First-principles data

ZrAu2Zn3 (P6/mmm, No. 191) / r²SCAN / ΔE_f: -0.34 eV per atom
NaReCl6 (C2/m, No. 12) / r2SCAN+rVV10 / ΔE_f: -1.16 eV per atom